Simulation summary

Q: What does r²SCAN+D4 give for SrAl2S2Se2 [No. 66]?
A: The conduction-band effective mass is 0.65 m_e.

Q: What does PET-OMAD-S (machine-learned potential) give for CaAg5Mg [No. 119] (remark: without LO-TO splitting)?
A: The top zone-centre optical mode is 290 cm^-1.

Q: What does HISS give for Cu2MgI4 [No. 121]?
A: The calculated energy band gap is 3.88 eV.

Q: What does HSE06 hybrid DFT give for AgCuCdSnSe2S2 [No. 1]?
A: The average volume per atom is 24.8 Å3/atom.

Q: What does optB86b-vdW give for Ir3WO8 [No. 71] (remark: doubtful: it includes the strain energy of another functional's geometry)?
A: The E_mix (ref. IrO2 and WO2, both P42/mnm) is -19.31 meV per atom.

Q: What does PET-OMat-S (machine-learned potential) give for InZrCu4 [No. 216]?
A: The heat of formation is -0.13 eV atom⁻¹.

Q: What does SevenNet-l3i5 (machine-learned potential) give for Li8Al [No. 139] (remark: doubtful: it relaxed to a cell whose proportions differ from the given one's by over 8%; without LO-TO splitting)?
A: The top zone-centre optical mode is 334 cm^-1.

Task: estimate the DFT (PBEsol) result for PdNi2Zn [No. 123].
Answer: second-order elastic constant C13 159.6 GPa, second-order elastic constant C33 242.7 GPa, second-order elastic constant C44 101.6 GPa, maximum local spin moment 0.534 Bohr magnetons, Voigt-Reuss-Hill Poisson ratio ν_VRH 0.341 and polycrystalline longitudinal elastic wave velocity vl 5.317 km s⁻¹